Relaxed structures from a DFT study of Al on Si's site next to C on Si's site in Si3N4 (P63/m)

They can include metastable forms and reference structures, such as a clean host or a free molecule. Learned potentials proposed many of the starting structures, and made any amorphous part.

A periodic cell (AlCN96Si70, charge -1), relaxed in HSE06:
168
Lattice="0 -13.173 0 11.4082 -6.5865 0 -3.8027 6.5865 11.6245" pbc="T T T"
N 1.487 -11.262 0.538
N 8.639 -15.361 0.724
Si 5.398 -14.709 0.724
Si 10.048 -14.352 0.726
Al 2.435 -14.237 0.697
N 5.195 -12.974 0.731
N 8.953 -11.222 0.722
Si -0.12 -10.551 0.668
Si 7.359 -10.512 0.72
N 0.024 -8.814 0.721
N 4.804 -8.783 0.702
N 7.583 -8.794 0.719
Si 1.596 -8.093 0.722
Si 9.182 -8.125 0.722
Si 6.204 -7.751 0.712
N 1.396 -6.372 0.723
N 9.013 -6.394 0.718
N 5.187 -4.642 0.724
Si 3.606 -3.893 0.719
N 0.96 -2.175 0.713
N 3.861 -2.226 0.702
N 10.465 -17.624 2.137
Si 2.249 -11.653 2.109
Si 7.828 -15.85 2.179
N 6.255 -15.133 2.184
N 10.001 -13.385 2.173
Si 5.181 -12.025 2.182
Si 9.81 -11.655 2.18
N 3.828 -10.958 2.162
N 6.589 -11.005 2.193
Si 4.019 -9.253 2.172
N 10.01 -8.571 2.181
N 2.436 -8.542 2.174
N 6.193 -6.802 2.171
Si 1.378 -5.418 2.175
Si 9.024 -5.435 2.162
Si 6.03 -5.072 2.17
N -0.011 -4.391 2.185
N 2.791 -4.414 2.174
N 7.633 -4.398 2.178
Si 0.209 -2.663 2.156
N 2.42 -13.319 2.265
N 8.638 -15.355 3.636
Si 5.398 -14.691 3.629
Si 10.03 -14.321 3.632
N 5.233 -12.964 3.642
N 8.982 -11.207 3.648
N 1.411 -11.147 3.586
Si -0.182 -10.491 3.605
Si 7.399 -10.499 3.642
N 0.003 -8.771 3.626
N 4.823 -8.753 3.629
N 7.604 -8.781 3.641
Si 1.597 -8.1 3.627
Si 9.197 -8.107 3.63
Si 6.228 -7.739 3.629
N 1.412 -6.375 3.629
N 9.028 -6.377 3.624
N 5.191 -4.611 3.625
Si 3.598 -3.902 3.621
N 1.017 -2.17 3.626
N 3.806 -2.188 3.642
Si 2.421 -1.131 3.63
Si 5.197 -12.014 5.091
Si 2.22 -11.642 5.051
N 3.816 -10.972 5.078
N 6.603 -10.994 5.108
Si 4.019 -9.257 5.081
N 2.435 -8.548 5.083
N -1.412 -6.784 5.085
N 6.201 -6.786 5.083
Si 1.389 -5.425 5.081
Si 9.001 -5.424 5.074
Si -1.583 -5.056 5.11
Si 6.021 -5.059 5.083
N 0.008 -4.385 5.091
N 2.795 -4.409 5.08
N 7.616 -4.388 5.087
Si 0.218 -2.667 5.075
Si 7.821 -2.671 5.09
N -1.374 -1.966 5.085
N 6.235 -1.969 5.088
N 2.386 -0.194 5.1
N -0.999 2.178 5.062
N 8.624 -15.34 6.544
N 5.225 -12.962 6.545
N 1.388 -11.187 6.52
Si -0.202 -10.49 6.526
N 0.002 -8.773 6.533
N 4.826 -8.757 6.538
N 7.61 -8.774 6.545
Si 1.595 -8.102 6.536
Si 9.203 -8.097 6.537
Si -1.381 -7.732 6.536
Si 6.229 -7.734 6.538
N 1.416 -6.378 6.532
N 9.024 -6.368 6.533
N 5.182 -4.612 6.539
Si 3.596 -3.903 6.535
N 1.02 -2.172 6.537
N 3.802 -2.185 6.542
Si 5.396 -1.516 6.539
Si 2.417 -1.143 6.542
N 9.007 -11.179 6.583
Si 7.417 -10.494 6.561
Si 5.21 -12.017 8.003
N 3.82 -10.977 7.986
N 6.65 -11.03 8.027
Si 4.015 -9.258 7.991
N 2.426 -8.555 7.993
N -1.415 -6.77 7.965
N 6.207 -6.788 7.994
Si 1.388 -5.433 7.986
Si 6.01 -5.059 8.002
N 0.02 -4.385 7.992
N 2.786 -4.413 7.981
N 7.603 -4.373 8
Si 0.213 -2.673 7.987
Si 7.823 -2.651 8.01
N -1.369 -1.962 7.988
N 6.222 -1.973 7.993
N 2.371 -0.202 8.001
Si -2.422 1.173 7.987
Si 2.214 1.531 7.984
N -1.017 2.196 7.983
Si -1.562 -5.055 8.056
N 4.835 -8.767 9.438
N 7.624 -8.801 9.442
Si 6.242 -7.756 9.442
N 1.403 -6.377 9.435
N 3.777 -2.207 9.441
Si -2.206 -1.507 9.44
Si 5.371 -1.533 9.443
Si 2.396 -1.165 9.448
N -2.399 0.215 9.433
N 5.203 0.195 9.444
N 1.374 2.005 9.435
Si -0.224 2.716 9.447
Si 7.469 -10.531 9.49
N -0.029 -8.731 9.462
Si 1.585 -8.1 9.45
Si -1.396 -7.631 9.46
N 5.146 -4.635 9.455
Si 3.554 -3.924 9.456
N 1 -2.204 9.456
N -2.788 4.464 9.461
N -2.321 -4.629 9.594
N -1.387 -6.542 10.808
Si 5.185 -12.027 10.894
N 3.808 -10.981 10.89
N 6.596 -11.021 10.891
Si 4.024 -9.262 10.893
N 2.454 -8.54 10.888
N 6.212 -6.808 10.898
Si 1.264 -5.451 10.899
C -1.561 -5.086 10.855
Si 6.007 -5.078 10.899
N -0.179 -4.447 10.882
N 2.689 -4.404 10.9
N 7.592 -4.392 10.877
Si 0.148 -2.72 10.893
Si 7.803 -2.663 10.909
N 6.193 -1.995 10.887
N -1.376 -1.926 10.893
N 2.38 -0.206 10.888
Si -2.427 1.166 10.892
Si 2.209 1.523 10.889
N -1.017 2.174 10.891

A periodic cell (AlCN96Si70, charge -2, net moment 1 μB), relaxed in HSE06:
168
Lattice="0 -13.173 0 11.4082 -6.5865 0 -3.8027 6.5865 11.6245" pbc="T T T"
N 8.609 -15.342 0.723
Si 5.385 -14.699 0.718
Si 10.01 -14.316 0.717
Al 2.428 -14.138 0.676
N 5.204 -12.961 0.721
N 8.967 -11.202 0.71
Si 7.372 -10.509 0.724
N -0.038 -8.752 0.726
N 4.807 -8.816 0.695
N 7.589 -8.791 0.726
Si 1.568 -8.133 0.728
Si 9.187 -8.11 0.73
Si 6.196 -7.767 0.717
N 1.398 -6.382 0.721
N 9.005 -6.384 0.743
N 5.163 -4.635 0.725
Si 3.589 -3.862 0.717
N 3.837 -2.192 0.688
N 0.972 -2.141 0.705
Si -0.168 -10.501 0.793
N 1.351 -11.053 0.913
Si 0.224 -2.645 2.147
N 10.32 -17.54 2.229
Si 7.809 -15.855 2.175
N 6.236 -15.131 2.18
N 9.974 -13.361 2.167
Si 5.155 -12.014 2.183
Si 2.179 -11.598 2.205
Si 9.817 -11.635 2.165
N 3.813 -10.953 2.207
N 6.586 -11.009 2.185
Si 4.003 -9.261 2.172
N 10.016 -8.564 2.186
N 2.449 -8.501 2.183
N 6.169 -6.81 2.171
Si 1.38 -5.422 2.165
Si 8.971 -5.423 2.195
Si 5.99 -5.078 2.172
N -0.002 -4.377 2.17
N 2.782 -4.398 2.172
N 7.576 -4.399 2.182
N 2.43 -13.286 2.29
N 8.618 -15.344 3.628
Si 5.391 -14.686 3.628
Si 10.024 -14.324 3.606
N 5.235 -12.961 3.645
N 8.981 -11.191 3.623
Si -0.203 -10.493 3.643
Si 7.391 -10.501 3.636
N 0 -8.767 3.627
N 4.824 -8.761 3.631
N 7.601 -8.784 3.64
Si 1.595 -8.097 3.625
Si 9.193 -8.108 3.634
Si 6.22 -7.746 3.631
N 1.407 -6.369 3.626
N 8.997 -6.385 3.644
N 5.164 -4.624 3.632
Si 3.584 -3.893 3.623
N 1.022 -2.161 3.625
N 3.803 -2.185 3.647
Si 2.425 -1.113 3.632
N 1.38 -11.159 3.722
Si 5.194 -12.016 5.097
Si 2.216 -11.654 5.118
N 3.815 -10.979 5.113
N 6.6 -10.996 5.106
Si 4.02 -9.266 5.081
N 2.443 -8.544 5.079
N -1.41 -6.788 5.056
N 6.198 -6.793 5.085
Si 1.387 -5.426 5.074
Si 8.988 -5.427 5.09
Si -1.581 -5.06 5.065
Si 6.012 -5.068 5.078
N 0.009 -4.385 5.067
N 2.787 -4.402 5.084
N 7.602 -4.391 5.082
Si 0.223 -2.666 5.069
Si 7.814 -2.674 5.079
N -1.37 -1.964 5.086
N 6.229 -1.972 5.086
N 2.406 -0.203 5.125
N -1.022 2.178 5.105
N 8.624 -15.35 6.528
N 9.01 -11.189 6.518
Si -0.199 -10.506 6.547
N 0.011 -8.79 6.516
N 4.835 -8.767 6.538
N 7.615 -8.783 6.545
Si 1.602 -8.113 6.528
Si 9.206 -8.104 6.54
Si -1.373 -7.751 6.495
Si 6.235 -7.744 6.539
N 1.429 -6.387 6.522
N 9.011 -6.379 6.542
N 5.181 -4.623 6.536
Si 3.599 -3.907 6.534
N 1.026 -2.172 6.532
Si 5.402 -1.516 6.542
N 5.239 -12.963 6.556
N 1.39 -11.201 6.579
Si 7.424 -10.505 6.561
N 3.812 -2.193 6.551
Si 2.427 -1.153 6.553
N -1.388 -6.795 7.913
N 0.039 -4.393 7.932
Si 5.236 -12.016 8.017
N 3.837 -10.987 8.005
N 6.678 -11.038 8.042
Si 4.027 -9.268 7.991
N 2.439 -8.571 7.98
N 6.21 -6.798 7.994
Si 1.402 -5.44 7.974
Si -1.542 -5.076 7.96
Si 6.015 -5.068 7.993
N 2.797 -4.414 7.982
N 7.605 -4.383 7.989
Si 0.221 -2.681 7.98
Si 7.825 -2.662 7.997
N -1.359 -1.96 7.987
N 6.229 -1.973 7.996
N 2.391 -0.212 8.013
Si -2.423 1.16 7.995
Si 2.233 1.518 8.016
N -1.016 2.174 7.997
N -0.002 -8.776 9.415
N 4.835 -8.77 9.44
N 7.632 -8.81 9.449
Si 1.596 -8.12 9.435
Si 6.249 -7.766 9.445
Si -1.366 -7.686 9.397
N 1.441 -6.397 9.415
N 5.164 -4.618 9.439
Si 3.575 -3.916 9.448
N 1.005 -2.201 9.449
N 3.788 -2.201 9.447
Si -2.201 -1.518 9.445
Si 5.383 -1.525 9.449
N -2.402 0.207 9.44
N -2.778 4.444 9.44
Si 7.513 -10.554 9.529
N -2.263 -4.63 9.46
Si 2.399 -1.17 9.457
N 5.223 0.201 9.461
N 1.385 1.979 9.458
Si -0.211 2.684 9.451
C -1.314 -5.18 10.42
N -1.332 -6.571 10.694
N -0.103 -4.469 10.754
Si 5.213 -12.013 10.916
N 3.812 -10.986 10.904
N 6.62 -11.015 10.933
Si 4.018 -9.266 10.894
N 2.445 -8.55 10.884
N 6.185 -6.788 10.881
Si 1.33 -5.458 10.873
Si 6.015 -5.061 10.887
N 2.737 -4.411 10.894
N 7.602 -4.384 10.874
Si 0.145 -2.742 10.88
Si 7.819 -2.653 10.906
N 6.205 -1.985 10.893
N -1.377 -1.942 10.894
N 2.378 -0.215 10.901
Si -2.425 1.159 10.899
Si 2.214 1.516 10.911
N -1.021 2.176 10.893
